Relaxed structures from a DFT study of these cases:
- N on O's site with added H near the interface of amorphous SiO2 on amorphous InGaZnO4
- N on O's site near the interface of amorphous SiO2 on amorphous InGaZnO4

They can include metastable forms and reference structures, such as a clean host or a free molecule. Learned potentials proposed many of the starting structures, and made any amorphous part.

A periodic cell (Ga20HIn20NO149Si35Zn20, charge +3, net moment 1 μB), relaxed in r2SCAN:
246
Lattice="11 0 0 0 11 0 0 0 26.3236" pbc="T T T"
O 6.894 4.482 0.018
Si 9.33 10.023 0.125
O 4.712 10.218 0.138
O 7.636 9.902 0.209
O 6.727 1.831 0.405
Zn 8.873 2.061 0.425
O 9.795 0.471 0.546
Zn 0.442 5.735 0.504
O 1.551 7.414 0.486
O 4.647 3.679 0.555
Ga 6.278 0.092 0.721
O 2.137 2.423 0.678
O 2.049 10.328 0.798
In 5.388 5.734 0.87
O 9.534 5.996 0.956
O 6.536 7.466 1.168
O 9.999 8.958 1.187
In 8.536 7.53 1.792
Ga 0.916 8.675 1.804
Zn 3.03 3.793 1.887
O 9.116 3.181 1.996
In 1.887 0.946 2.144
O 1.107 4.647 2.085
O 6.068 10.785 2.515
Zn 4.658 9.342 2.631
O 4.351 5.347 2.669
Ga 10.716 3.549 2.768
O 2.787 8.391 2.787
O 0.093 7.436 3.075
O 0.728 10.163 3.128
Zn 7.863 2.438 3.158
O 6.027 2.809 3.248
O 0.475 1.971 3.349
O 3.499 10.88 3.313
O 3.133 2.487 3.392
O 8.131 8.504 3.607
Zn 0.862 5.79 3.729
Zn 3.761 6.939 3.658
Ga 5.581 4.491 3.81
Zn 7.461 10.289 3.825
O 7.04 5.602 3.925
In 4.988 1.182 4.01
Ga 2.276 9.73 4.06
O 8.549 0.931 4.178
O 5.146 8.236 4.308
O 10.403 4.513 4.353
In 10.587 0.482 4.52
In 9.953 8.11 4.657
Zn 6.855 7.372 4.837
O 2.467 6.037 4.854
Ga 2.399 2.191 5.075
In 8.568 4.897 5.248
O 6.274 10.935 5.307
O 1.583 0.532 5.389
O 4.754 4.528 5.478
O 7.349 3.255 5.714
O 2.547 8.998 5.705
O 10.07 9.851 5.682
O 8.633 6.908 5.844
O 4.051 1.712 5.856
Zn 5.135 9.363 5.97
O 0.194 7.168 6.12
Ga 1.973 7.331 6.135
O 1.792 3.539 6.223
In 7.847 1.255 6.267
Ga 3.133 4.868 6.35
N 10.191 1.549 6.689
Ga 5.754 3.655 6.771
Zn 10.9 3.401 6.902
O 6.242 7.972 6.965
In 2.087 10.542 7.163
O 9.484 4.799 7.317
O 2.925 6.433 7.408
Ga 9.975 6.669 7.427
O 4.244 10.175 7.538
Ga 4.412 1.03 7.599
O 6.019 1.93 7.558
Zn 10.316 9.693 7.58
O 10.608 0.773 7.744
O 7.987 10.584 7.656
O 6.53 5.031 7.796
O 3.937 3.929 7.922
Ga 7.528 8.755 7.967
O 2.654 1.25 8.284
O 9.236 8.183 8.272
O 8.393 2.358 8.364
Zn 5.586 6.703 8.382
O 1.129 9.216 8.391
Ga 2.405 3.028 8.615
Ga 7.998 4.163 8.578
H 8.002 10.932 8.567
O 0.611 3.416 8.837
O 0.321 6.352 8.787
In 2.222 7.097 9.348
Ga 6.651 1.659 9.355
O 4.265 7.74 9.446
Zn 9.714 1.472 9.52
O 5.012 0.754 9.638
Ga 10.797 4.856 9.669
O 6.875 9.069 9.675
Zn 4.853 4.282 9.82
In 4.801 9.672 9.77
O 6.615 3.402 9.992
O 8.952 4.97 9.963
O 3.245 3.092 10.333
Zn 1.083 9.806 10.269
O 7.884 0.709 10.397
O 6.212 6.158 10.45
O 3.412 5.677 10.57
O 10.409 10.748 10.62
O 2.955 10.226 10.894
In 8.444 9.634 10.964
O 1.433 8.07 11.14
In 3.397 1.225 11.161
Ga 7.885 5.91 11.21
O 9.762 2.473 11.363
O 0.536 5.04 11.352
Ga 4.724 6.786 11.36
Zn 2.371 4.329 11.545
O 8.937 7.384 11.634
In 7.688 2.615 11.835
O 1.414 1.746 12.027
Ga 10.752 1.014 12.078
O 5.717 2.004 12.114
O 4.813 8.536 12.072
In 0.237 6.928 12.421
O 7.577 4.628 12.542
Zn 10.524 3.912 12.581
In 2.784 8.988 12.829
O 7.61 9.563 12.847
O 4.59 5.76 13.083
O 3.635 1.061 13.271
O 2.228 6.915 13.439
O 9.917 10.979 13.362
O 2.465 4.235 13.483
Zn 8.535 7.921 13.547
Si 5.195 1.463 13.564
O 10.186 5.55 13.632
Ga 5.791 9.187 13.602
O 10.424 8.381 13.708
O 1.357 10.191 13.721
O 5.967 0.077 13.92
O 8.237 2.086 13.948
Si 3.153 5.668 13.943
Zn 7.926 0.155 14.024
O 10.826 2.633 14.008
In 6.052 4.418 13.986
In 1.986 2.172 14.08
Si 10.854 9.871 14.169
O 6.736 7.751 14.4
O 5.29 2.663 14.609
O 4.106 9.161 14.575
Si 9.469 2.562 14.932
Si 9.795 5.488 15.215
O 9.112 4.043 15.476
O 3.514 5.659 15.505
O 8.727 6.695 15.512
O 6.437 5.379 15.668
Si 7.081 6.816 15.717
O 10.367 10.033 15.708
O 2.074 2.075 16.046
O 0.125 5.657 16.089
O 9.74 1.552 16.15
Si 4.034 9.66 16.151
O 5.379 10.51 16.386
O 7.899 10.795 16.398
O 2.737 10.552 16.478
Si 9.511 0.028 16.657
O 4.436 3.704 17.016
Si 3.659 5.103 17.039
O 6.645 7.566 17.061
Si 2.459 1.013 17.18
O 4.135 8.413 17.157
Si 6.527 0.155 17.286
O 6.309 1.754 17.381
O 2.152 4.951 17.622
Si 0.636 5.516 17.62
Si 5.253 7.519 17.921
O 3.789 1.419 18.029
Si 4.979 2.517 17.954
O 4.554 6.071 17.982
O 1.251 0.899 18.237
O 9.89 10.787 18.183
O 0.621 7.007 18.252
O 10.612 4.557 18.431
O 6.556 10.517 18.768
Si 10.893 0.725 19.071
O 10.051 2.095 19.245
O 5.387 3.111 19.404
O 5.738 8.077 19.363
O 2.637 8.105 19.615
Si 10.344 3.604 19.716
Si 1.183 7.39 19.712
Si 5.904 9.601 19.939
O 4.375 9.978 20.346
O 3.142 4.019 20.381
O 0.219 0.051 20.486
O 0.185 8.412 20.467
O 0.672 3.508 20.616
O 9.126 4.169 20.649
O 1.348 6.027 20.557
Si 4.718 3.866 20.655
O 5.271 5.378 20.87
Si 3.347 8.846 20.879
Si 1.789 4.561 21.049
Si 0.604 9.732 21.326
O 6.762 9.736 21.29
O 2.182 9.62 21.69
O 4.049 7.677 21.781
O 4.958 3.016 22.01
Si 5.006 6.409 22.087
Si 8.828 3.971 22.228
O 7.545 3.033 22.469
O 6.465 6.962 22.474
O 1.933 4.644 22.652
O 10.829 9.788 22.722
O 6.086 0.829 22.831
Si 6.759 10.36 22.802
O 10.179 3.41 22.919
O 8.895 8.019 22.886
Si 6.122 2.425 22.953
O 8.537 5.385 23.043
Si 7.85 6.86 23.248
O 8.332 10.587 23.164
O 4.366 5.538 23.333
Si 9.445 9.456 23.431
Si 2.922 4.985 23.863
O 6.043 9.407 23.877
O 5.812 2.859 24.496
Si 10.57 3.375 24.489
O 2.323 6.25 24.708
O 0.727 2.278 24.761
O 2.974 3.614 24.757
O 7.569 6.885 24.866
O 9.737 9.405 25.016
O 2.976 0.828 25.121
O 10.883 4.848 25.142
O 2.833 9.008 25.054
O 9.109 3.09 25.195
Si 2.234 2.288 25.376
In 8.707 5.186 25.587
In 6.141 8.397 25.604
Si 2.74 7.489 25.66
Si 3.127 10.386 25.889
Si 5.959 3.151 26.07
O 4.293 7.191 26.131

A periodic cell (Ga20HIn20NO149Si35Zn20, charge +3, net moment 1 μB), relaxed in r2SCAN:
246
Lattice="11 0 0 0 11 0 0 0 26.3236" pbc="T T T"
O 6.966 4.483 0.011
Si 9.39 10.054 0.104
O 7.697 9.924 0.193
O 4.776 10.22 0.159
O 6.774 1.843 0.396
O 9.848 0.504 0.525
Zn 8.9 2.093 0.486
O 4.708 3.708 0.538
Zn 0.508 5.739 0.468
O 1.626 7.412 0.492
Ga 6.349 0.103 0.728
O 2.181 2.409 0.651
O 2.103 10.307 0.758
In 5.495 5.75 0.894
O 9.601 5.986 0.942
O 6.644 7.481 1.177
O 10.079 8.991 1.152
Zn 3.112 3.795 1.822
In 8.658 7.557 1.794
Ga 1.002 8.717 1.795
In 1.956 0.925 2.103
O 9.21 3.09 2.127
O 1.174 4.638 2.065
O 6.177 10.799 2.527
Zn 4.728 9.339 2.621
O 4.421 5.361 2.666
Ga 10.822 3.535 2.814
O 2.804 8.416 2.806
O 0.084 7.471 3.024
O 0.814 10.233 3.082
O 6.132 2.822 3.24
Zn 7.962 2.397 3.337
O 3.289 2.467 3.288
O 3.602 10.868 3.258
O 0.667 2.011 3.457
Zn 0.921 5.864 3.618
Zn 3.799 6.957 3.64
O 8.206 8.541 3.61
Ga 5.645 4.494 3.81
O 7.131 5.572 3.9
Zn 7.501 10.298 3.9
In 5.067 1.192 3.952
Ga 2.336 9.795 4.095
O 5.209 8.225 4.284
O 8.616 0.895 4.396
O 10.521 4.516 4.402
In 10.706 0.49 4.586
In 9.983 8.059 4.678
O 2.469 6.097 4.812
Zn 6.904 7.366 4.8
Ga 2.499 2.159 4.928
O 1.881 0.454 5.306
In 8.606 4.864 5.269
O 6.224 10.925 5.341
H 0.976 3.992 5.413
O 4.809 4.648 5.469
O 2.626 8.96 5.709
O 10.571 9.722 5.657
O 4.208 1.938 5.838
O 7.288 3.217 5.762
O 8.604 6.905 5.814
O 1.78 3.63 5.875
Zn 5.062 9.308 5.979
O 0.154 7.005 6.129
Ga 1.905 7.357 6.124
Ga 3.165 4.953 6.283
In 7.674 1.217 6.425
N 10.638 1.456 6.593
Ga 5.642 3.567 6.759
O 6.269 8.059 7.004
In 2.009 10.498 7.175
Zn 10.336 3.169 7.387
O 9.3 4.846 7.358
O 2.85 6.435 7.385
Ga 4.373 1.052 7.538
Ga 9.91 6.654 7.48
Zn 10.26 9.608 7.543
O 4.205 10.212 7.53
O 8.332 10.633 7.641
O 10.9 0.653 7.673
O 5.988 1.902 7.808
O 3.785 3.918 7.818
O 6.328 4.932 7.922
Ga 7.527 8.983 7.962
O 2.614 1.3 8.168
O 8.612 2.44 8.202
O 9.158 8.157 8.294
Zn 5.67 6.791 8.398
O 1.145 9.072 8.381
Ga 2.349 3.043 8.649
Ga 7.855 4.092 8.671
O 0.598 3.501 8.854
O 0.217 6.341 8.856
Zn 9.229 0.86 9.137
In 2.147 7.076 9.311
O 4.203 7.711 9.426
Zn 4.85 4.359 9.678
O 6.769 9.163 9.651
O 4.74 0.678 9.776
Ga 10.722 4.855 9.775
In 4.662 9.629 9.784
Ga 6.299 1.572 9.855
O 6.607 3.386 10.032
O 8.869 4.965 10.005
Zn 0.914 9.668 10.243
O 3.227 3.073 10.316
O 6.189 6.227 10.431
O 7.798 0.742 10.527
O 3.403 5.647 10.509
O 10.257 10.673 10.515
O 2.756 10.145 10.88
In 8.309 9.596 10.992
In 3.071 1.16 11.086
Ga 7.837 5.964 11.226
O 1.365 7.994 11.153
Ga 4.664 6.8 11.323
O 9.734 2.613 11.446
O 0.534 5.043 11.409
Zn 2.39 4.34 11.533
O 8.867 7.439 11.656
Ga 10.574 1.027 11.876
In 7.756 2.76 11.944
O 1.251 1.738 12.015
O 5.833 1.942 12.002
O 4.74 8.556 12.054
In 0.171 6.923 12.461
O 7.472 4.747 12.592
Zn 10.619 3.891 12.688
In 2.7 8.968 12.83
O 7.543 9.576 12.903
O 3.596 1.135 13.118
O 4.494 5.8 13.053
O 9.868 0.018 13.263
Si 5.163 1.487 13.423
O 2.399 4.229 13.472
O 2.141 6.923 13.497
Zn 8.494 7.952 13.6
Ga 5.724 9.203 13.607
O 10.118 5.564 13.661
O 10.386 8.438 13.695
O 1.331 10.247 13.719
O 5.877 0.108 13.9
Si 3.074 5.665 13.941
Zn 7.856 0.207 14.013
O 8.231 2.117 14.027
In 5.949 4.525 14.016
In 1.92 2.109 14.06
Si 10.808 9.947 14.112
O 10.837 2.701 14.18
O 5.239 2.707 14.443
O 6.659 7.746 14.409
O 4.044 9.162 14.569
Si 9.444 2.612 15.026
Si 9.745 5.521 15.247
O 9.047 4.094 15.545
O 3.515 5.626 15.484
O 8.689 6.751 15.522
O 10.329 10.136 15.649
O 6.417 5.397 15.72
Si 7.04 6.846 15.738
O 2.163 2.068 16.012
O 0.087 5.687 16.106
Si 3.997 9.641 16.152
O 9.671 1.612 16.261
O 5.361 10.466 16.379
O 7.874 10.785 16.396
O 2.713 10.537 16.504
Si 9.477 0.058 16.667
O 4.437 3.688 16.999
Si 3.651 5.083 17.026
O 6.614 7.597 17.082
O 4.09 8.386 17.15
Si 2.463 1.016 17.174
Si 6.499 0.134 17.275
O 6.283 1.734 17.35
O 2.14 4.931 17.596
Si 0.63 5.51 17.622
Si 4.971 2.505 17.949
Si 5.215 7.514 17.929
O 4.536 6.056 17.977
O 3.779 1.411 18.051
O 1.22 0.949 18.192
O 9.886 10.771 18.18
O 0.635 6.993 18.267
O 10.623 4.537 18.438
O 6.532 10.513 18.764
Si 10.892 0.721 19.057
O 10.043 2.08 19.28
O 5.4 3.108 19.389
O 5.698 8.076 19.371
O 2.652 8.087 19.633
Si 10.362 3.591 19.73
Si 1.197 7.375 19.726
Si 5.89 9.6 19.942
O 0.276 0.035 20.45
O 3.163 4.018 20.377
O 4.369 9.983 20.366
O 0.197 8.399 20.476
O 0.695 3.494 20.625
Si 4.74 3.864 20.644
O 1.357 6.013 20.572
O 9.155 4.177 20.664
O 5.296 5.377 20.853
Si 3.361 8.832 20.896
Si 1.81 4.55 21.058
Si 0.626 9.726 21.316
O 6.762 9.732 21.284
O 2.194 9.593 21.713
O 4.078 7.668 21.793
O 4.987 3.015 21.999
Si 5.043 6.401 22.079
Si 8.857 3.964 22.239
O 7.572 3.03 22.47
O 6.507 6.949 22.457
O 1.972 4.639 22.659
O 10.838 9.821 22.7
O 6.097 0.828 22.831
Si 6.767 10.358 22.797
Si 6.146 2.424 22.948
O 10.199 3.388 22.933
O 8.928 8.023 22.875
O 8.577 5.381 23.059
O 8.341 10.589 23.149
Si 7.887 6.862 23.24
O 4.416 5.521 23.323
Si 9.463 9.469 23.413
Si 2.978 4.965 23.861
O 6.064 9.401 23.877
O 5.85 2.868 24.489
Si 10.62 3.359 24.495
O 0.779 2.258 24.736
O 3.034 3.584 24.737
O 2.403 6.22 24.738
O 7.612 6.894 24.858
O 2.926 8.982 25.041
O 9.774 9.427 24.994
O 3.041 0.808 25.101
O 10.95 4.841 25.119
O 9.175 3.093 25.239
Si 2.286 2.262 25.349
In 8.77 5.201 25.563
In 6.213 8.408 25.615
Si 2.823 7.472 25.672
Si 3.201 10.367 25.869
Si 6.015 3.164 26.059
O 4.375 7.191 26.156

A periodic cell (Ga20HIn20NO149Si35Zn20, charge +3, net moment 1 μB), relaxed in r2SCAN:
246
Lattice="11 0 0 0 11 0 0 0 26.3236" pbc="T T T"
O 6.898 4.494 0.004
Si 9.342 10.074 0.143
O 7.648 9.916 0.223
O 4.732 10.231 0.159
O 6.729 1.846 0.42
Zn 0.434 5.758 0.537
O 1.566 7.426 0.503
O 9.769 0.52 0.609
Zn 8.841 2.124 0.568
O 4.657 3.698 0.569
Ga 6.301 0.11 0.746
O 2.147 2.451 0.712
O 2.063 10.349 0.81
In 5.406 5.756 0.857
O 9.523 6.01 0.974
O 6.54 7.497 1.183
O 10.025 8.986 1.178
In 8.55 7.575 1.787
Ga 0.943 8.71 1.818
Zn 3.048 3.814 1.899
O 1.073 4.658 2.141
In 1.899 0.964 2.168
O 9.087 3.182 2.183
O 6.103 10.782 2.54
Zn 4.674 9.345 2.631
O 4.351 5.367 2.651
O 2.802 8.419 2.804
Ga 10.724 3.547 2.854
O 0.101 7.454 3.078
O 0.761 10.203 3.13
O 6.044 2.804 3.217
O 3.54 10.899 3.302
O 0.52 1.993 3.419
Zn 7.89 2.439 3.432
O 3.173 2.521 3.407
O 8.179 8.526 3.626
Zn 0.873 5.826 3.742
Zn 3.774 6.958 3.653
Ga 5.584 4.486 3.765
O 7.046 5.599 3.911
Zn 7.458 10.279 3.873
In 5.035 1.177 4.006
Ga 2.3 9.775 4.088
O 8.585 0.849 4.324
O 5.171 8.226 4.316
O 10.423 4.456 4.524
In 10.654 0.498 4.608
In 9.979 8.108 4.687
O 2.486 6.05 4.848
Zn 6.879 7.388 4.833
Ga 2.502 2.214 5.097
In 8.462 4.906 5.322
O 1.75 0.53 5.36
O 6.257 10.897 5.364
O 4.812 4.559 5.45
O 7.345 3.14 5.662
O 2.569 8.979 5.708
O 10.483 9.773 5.734
O 8.621 6.923 5.828
O 4.181 1.819 5.874
Zn 5.118 9.299 6.01
O 0.184 7.016 6.096
Ga 1.941 7.34 6.141
O 1.916 3.551 6.313
Ga 3.225 4.949 6.32
In 7.839 1.16 6.392
Zn 10.897 3.625 6.372
N 10.427 1.698 6.563
Ga 5.735 3.576 6.752
O 6.308 8.029 7.029
In 2.024 10.516 7.161
O 9.486 4.763 7.302
O 2.931 6.458 7.395
Ga 9.967 6.612 7.454
Ga 4.433 0.955 7.564
O 6.028 1.848 7.631
Zn 10.264 9.6 7.622
O 4.21 10.132 7.557
O 10.868 1.08 7.7
O 6.614 4.982 7.693
O 8.396 10.573 7.716
O 4.045 3.981 7.893
Ga 7.591 8.9 8.001
O 2.688 1.244 8.235
O 8.399 2.28 8.317
O 9.214 8.061 8.331
Ga 2.507 3.046 8.438
Zn 5.736 6.704 8.414
O 1.083 9.178 8.377
H 0.241 2.469 8.624
Ga 7.991 4.074 8.577
O 0.659 3.351 8.838
O 0.372 6.21 8.752
Zn 9.328 0.842 9.193
Ga 6.599 1.582 9.445
In 2.242 7.022 9.356
O 4.278 7.691 9.451
O 4.965 0.706 9.737
Ga 10.739 4.796 9.694
O 6.853 9.108 9.693
In 4.763 9.626 9.818
O 6.624 3.373 9.948
Zn 4.866 4.248 9.856
O 8.917 4.97 9.929
O 3.204 3.082 10.23
Zn 1.015 9.719 10.257
O 6.211 6.136 10.418
O 10.319 10.683 10.513
O 7.792 0.73 10.602
O 3.421 5.628 10.572
O 2.868 10.178 10.87
In 8.374 9.579 11.039
In 3.231 1.199 11.056
O 1.409 8.009 11.11
Ga 7.875 5.903 11.211
O 0.529 5.015 11.338
O 9.752 2.583 11.366
Ga 4.718 6.76 11.353
Zn 2.359 4.275 11.516
O 8.896 7.387 11.648
In 7.729 2.654 11.842
Ga 10.649 1.05 11.894
O 1.333 1.74 11.958
O 4.795 8.529 12.047
O 5.714 2.344 12.233
In 0.233 6.907 12.426
Zn 10.531 3.905 12.62
O 7.578 4.664 12.558
In 2.758 8.977 12.822
O 7.62 9.524 12.949
O 3.599 1.123 13.137
O 4.573 5.732 13.065
O 9.906 0 13.226
O 2.221 6.905 13.424
Si 5.135 1.528 13.532
O 2.438 4.215 13.451
O 10.196 5.553 13.645
Zn 8.528 7.87 13.607
Ga 5.77 9.19 13.588
O 5.921 0.116 13.717
O 10.426 8.409 13.653
O 1.355 10.223 13.693
In 5.994 4.301 13.938
Si 3.135 5.642 13.92
Zn 7.882 0.185 14.007
In 1.937 2.126 14.041
O 8.232 2.091 13.988
O 10.832 2.662 14.069
Si 10.83 9.919 14.08
O 6.635 7.705 14.373
O 4.084 9.189 14.548
O 5.178 2.597 14.715
Si 9.465 2.579 14.963
Si 9.763 5.496 15.216
O 8.666 6.7 15.44
O 9.084 4.059 15.493
O 3.471 5.637 15.488
O 6.405 5.307 15.605
O 10.319 10.097 15.612
Si 7.004 6.76 15.665
O 2.094 2.08 16.009
O 0.06 5.696 16.124
Si 4.034 9.695 16.123
O 9.731 1.59 16.199
O 5.382 10.568 16.288
O 7.885 10.821 16.372
O 2.729 10.564 16.465
Si 9.498 0.049 16.631
Si 3.612 5.105 17.031
O 6.619 7.492 17.035
O 4.412 3.724 17.052
O 4.165 8.471 17.148
Si 2.457 1.031 17.159
Si 6.507 0.179 17.251
O 6.305 1.774 17.39
O 2.105 4.943 17.612
Si 0.594 5.515 17.642
Si 5.238 7.518 17.905
O 3.785 1.418 18.02
Si 4.967 2.526 17.96
O 4.479 6.103 17.967
O 9.903 10.77 18.146
O 1.239 0.933 18.209
O 0.591 6.999 18.285
O 10.588 4.544 18.463
O 6.512 10.501 18.715
Si 10.891 0.718 19.047
O 10.037 2.076 19.265
O 5.739 8.068 19.346
O 5.378 3.101 19.42
O 2.622 8.087 19.628
Si 10.332 3.583 19.745
Si 1.168 7.374 19.739
Si 5.887 9.597 19.911
O 4.36 9.969 20.324
O 0.237 0.028 20.45
O 3.13 4.011 20.387
O 0.176 8.394 20.504
O 0.661 3.489 20.647
O 1.334 6.01 20.581
Si 4.707 3.865 20.663
O 9.125 4.15 20.694
O 5.258 5.38 20.87
Si 3.342 8.841 20.879
Si 1.781 4.546 21.068
Si 0.606 9.731 21.326
O 6.748 9.753 21.26
O 2.183 9.615 21.697
O 4.062 7.686 21.785
O 4.948 3.029 22.026
Si 5.013 6.413 22.089
Si 8.827 3.971 22.273
O 7.533 3.052 22.52
O 6.482 6.954 22.467
O 1.94 4.636 22.669
O 10.827 9.824 22.719
O 6.072 0.835 22.82
Si 6.751 10.369 22.777
O 8.904 8.04 22.921
Si 6.106 2.428 22.969
O 10.161 3.399 22.987
O 8.553 5.399 23.082
O 8.323 10.607 23.132
O 4.373 5.55 23.342
Si 7.855 6.878 23.264
Si 9.445 9.495 23.433
Si 2.927 5.002 23.874
O 6.053 9.408 23.86
O 5.787 2.844 24.514
Si 10.576 3.374 24.552
O 2.328 6.278 24.704
O 0.742 2.284 24.8
O 2.977 3.644 24.789
O 7.562 6.908 24.881
O 9.747 9.495 25.019
O 2.845 9.031 25.07
O 3.004 0.857 25.154
O 10.9 4.861 25.173
O 9.136 3.099 25.299
Si 2.25 2.311 25.407
In 8.715 5.209 25.588
In 6.145 8.429 25.608
Si 2.747 7.507 25.666
Si 3.145 10.407 25.907
Si 5.961 3.159 26.079
O 4.303 7.211 26.131

A periodic cell (Ga20HIn20NO149Si35Zn20), relaxed in r2SCAN:
246
Lattice="11 0 0 0 11 0 0 0 26.3236" pbc="T T T"
O 6.872 4.572 -0.001
O 4.77 10.323 -0.002
Si 9.322 10.095 0.084
O 7.631 9.974 0.163
O 9.778 0.574 0.356
O 6.726 1.907 0.407
O 1.536 7.531 0.511
Zn 8.858 2.16 0.595
O 4.642 3.773 0.57
Zn 0.445 5.835 0.552
Ga 6.286 0.168 0.711
O 2.186 2.542 0.706
O 2.137 10.469 0.801
In 5.378 5.813 0.933
O 9.539 6.087 0.957
O 6.583 7.512 1.148
O 9.993 9.081 1.192
In 8.577 7.619 1.829
Ga 0.911 8.762 1.91
Zn 2.987 3.904 1.983
O 9.015 3.308 2.125
O 1.063 4.777 2.15
In 1.922 1.049 2.173
O 6.047 10.753 2.462
O 4.281 5.428 2.692
Zn 4.633 9.371 2.697
Ga 10.66 3.673 2.811
O 2.745 8.489 2.831
O 5.976 2.846 3.113
O 0.008 7.503 3.095
O 0.751 10.304 3.122
O 0.43 2.068 3.197
O 3.551 10.963 3.313
Zn 7.844 2.487 3.395
O 3.128 2.564 3.459
O 8.12 8.506 3.648
Ga 5.533 4.495 3.789
Zn 3.642 7.005 3.777
Zn 7.442 10.286 3.791
O 6.993 5.609 3.887
Zn 0.85 5.905 3.852
O 8.568 0.811 4.023
In 5.064 1.223 4.018
Ga 2.283 9.901 4.118
O 5.092 8.254 4.327
O 10.342 4.61 4.439
In 10.631 0.71 4.581
In 9.856 7.975 4.756
Zn 6.768 7.353 4.852
O 2.397 6.153 4.972
Ga 2.57 2.213 5.199
O 6.244 10.924 5.251
O 1.773 0.554 5.386
In 8.366 4.895 5.397
O 7.211 3.147 5.529
O 4.755 4.59 5.458
O 2.201 9.027 5.691
H 0.457 9.481 5.689
O 10.51 9.741 5.696
O 4.28 1.89 5.928
O 8.47 6.92 5.862
Zn 5.219 9.374 6
Zn 10.817 3.583 6.207
O 0.118 6.981 6.165
In 7.97 1.241 6.321
N 10.054 1.821 6.255
O 1.855 3.562 6.283
Ga 3.153 4.961 6.309
Ga 1.844 7.453 6.564
Ga 5.636 3.488 6.734
O 6.196 7.915 6.995
O 9.436 4.756 7.3
In 2.068 10.488 7.314
O 8.174 10.406 7.371
O 3.025 6.37 7.468
O 4.245 10.138 7.502
O 6.18 1.81 7.614
Ga 10.018 6.554 7.609
Ga 4.55 0.96 7.69
O 6.594 4.878 7.679
Zn 10.008 9.84 7.722
O 4.008 3.891 7.916
Ga 7.534 8.766 7.913
O 2.79 1.263 8.239
Zn 10.413 1.672 8.192
O 1.597 8.582 8.22
O 9.237 8.083 8.311
Zn 5.654 6.563 8.384
O 0.352 10.951 8.447
O 8.514 2.201 8.55
Ga 2.406 3.032 8.487
Ga 7.98 4.002 8.621
O 0.392 6.092 8.831
O 0.597 3.188 8.86
Ga 6.878 1.453 9.424
In 2.299 6.942 9.441
O 4.364 7.614 9.511
O 6.875 9.082 9.622
O 5.076 0.67 9.67
Ga 10.79 4.607 9.724
In 4.795 9.582 9.786
Zn 4.859 4.09 9.862
O 8.955 4.914 9.937
O 6.629 3.283 9.952
Zn 0.939 9.624 9.992
O 3.17 3.027 10.28
O 6.282 6.088 10.445
O 3.487 5.547 10.608
O 2.863 10.107 10.742
O 10.319 10.334 10.831
O 7.675 0.677 10.911
In 8.379 9.608 10.944
In 3.149 1.113 10.979
O 1.394 8.002 11.119
Ga 7.932 5.841 11.233
Ga 4.785 6.715 11.348
O 9.769 2.547 11.443
O 0.55 4.965 11.375
Zn 2.377 4.248 11.559
O 8.963 7.303 11.679
Ga 10.569 0.911 11.791
In 7.734 2.666 11.825
O 1.274 1.595 11.962
O 4.77 8.496 12.052
O 5.707 2.51 12.374
In 0.144 6.904 12.37
O 7.608 4.649 12.606
Zn 10.571 3.841 12.655
In 2.697 8.931 12.745
O 7.581 9.461 12.862
O 3.602 1.098 13.063
O 4.572 5.717 13.101
O 9.926 0.066 13.381
O 2.19 6.863 13.413
O 2.46 4.161 13.489
Ga 5.758 9.194 13.546
Si 5.103 1.529 13.552
Zn 8.514 7.88 13.58
O 5.929 0.127 13.662
Zn 7.909 0.219 13.694
O 10.216 5.512 13.662
O 10.408 8.403 13.697
O 1.37 10.179 13.762
In 5.958 4.209 13.918
Si 3.117 5.619 13.918
In 1.89 2.007 13.992
O 8.21 2.107 14.024
Si 10.829 9.905 14.132
O 10.855 2.688 14.174
O 6.625 7.741 14.417
O 4.071 9.213 14.518
O 5.09 2.521 14.803
Si 9.454 2.554 14.992
Si 9.747 5.46 15.207
O 8.644 6.657 15.431
O 3.421 5.653 15.508
O 9.077 4.035 15.552
O 6.357 5.286 15.562
Si 6.988 6.725 15.642
O 10.355 10.05 15.693
O 2.107 2.018 15.971
O 0.035 5.694 16.137
Si 4.044 9.692 16.086
O 9.702 1.56 16.238
O 5.368 10.597 16.278
O 2.731 10.516 16.512
O 7.886 10.761 16.475
Si 9.489 0.014 16.655
Si 3.584 5.12 17.033
Si 2.464 1.006 17.142
O 4.388 3.743 17.083
O 6.641 7.401 17.066
O 4.211 8.459 17.104
Si 6.502 0.188 17.242
O 6.309 1.788 17.397
O 2.083 4.95 17.645
Si 0.572 5.522 17.638
Si 4.958 2.525 17.945
Si 5.248 7.503 17.891
O 3.784 1.413 18.012
O 4.439 6.115 17.992
O 1.26 0.945 18.221
O 9.919 10.764 18.183
O 0.562 7.016 18.276
O 10.573 4.567 18.491
O 6.453 10.538 18.726
Si 10.909 0.722 19.046
O 10.063 2.083 19.286
O 5.719 8.086 19.339
O 5.354 3.082 19.425
O 2.594 8.139 19.596
Si 1.153 7.402 19.713
Si 10.327 3.594 19.759
Si 5.86 9.616 19.903
O 4.338 9.987 20.343
O 3.113 3.997 20.43
O 0.261 0.049 20.465
O 0.159 8.41 20.497
O 1.358 6.046 20.556
O 0.642 3.537 20.685
Si 4.695 3.848 20.668
O 9.099 4.134 20.696
O 5.244 5.366 20.861
Si 3.322 8.849 20.865
Si 1.774 4.588 21.084
O 6.732 9.79 21.245
Si 0.597 9.739 21.33
O 4.038 7.675 21.742
O 2.169 9.601 21.712
O 4.954 3.02 22.033
Si 5.006 6.42 22.063
Si 8.814 3.973 22.281
O 6.477 6.966 22.403
O 7.536 3.031 22.532
O 1.922 4.738 22.68
O 10.814 9.824 22.719
O 8.894 8.033 22.843
Si 6.743 10.368 22.776
O 6.067 0.836 22.878
Si 6.102 2.436 23.001
O 10.157 3.435 22.997
O 8.52 5.408 23.045
O 8.319 10.597 23.126
Si 7.836 6.888 23.228
O 4.371 5.594 23.335
Si 9.427 9.466 23.416
O 6.059 9.356 23.811
Si 2.917 5.09 23.888
O 5.776 2.898 24.524
Si 10.569 3.452 24.569
O 2.339 6.373 24.715
O 0.747 2.375 24.811
O 2.978 3.727 24.776
O 7.549 6.939 24.835
O 9.704 9.388 24.998
O 2.997 0.95 25.099
O 2.828 9.111 25.056
O 10.897 4.946 25.161
O 9.134 3.178 25.316
Si 2.259 2.398 25.414
In 8.694 5.269 25.62
In 6.141 8.472 25.621
Si 2.734 7.604 25.697
Si 3.162 10.503 25.869
Si 5.949 3.228 26.098
O 4.281 7.293 26.181
